[LAK on r2SCAN geometries] InGaZnO4 with an amorphous structure, H atom (of a hydroxyl; nearest O at 0.972 and 1.90 Å; its O has Ga at 2.00 Å (which has 5 O), Zn at 2.04 Å (5 O), In at 2.31 Å (5 O)) at interstitial H (charge -1; as a hydroxyl; nearest metals Ga at 2.3 Å, Ga at 2.4 Å, Zn at 2.4 Å, In at 2.6 Å and Zn at 2.7 Å) (remark: such values missed their lab check, which had only other elements; a learned potential made the glass; it may ionize in a larger cell; metals trap two of the electrons, and in HSE06 such forms are almost never as stable as charge +1; includes a lasting rearrangement of the glass): C_Q(²H) = 0.258 MHz, η (EFG) = 0.02